Computed values

[HSE] ordered W0.6Mo0.4S2, neutral tungsten-on-molybdenum antisite defect (W(Mo)) (site 1 of 2) in a sheet, 30-atom cell: vertical distance between the top and bottom atoms = 3.114 angstrom, mean outward relaxation of the nearest neighbours around the defect = 0.002 angstrom, max. displacement of host atoms = 0.008 angstrom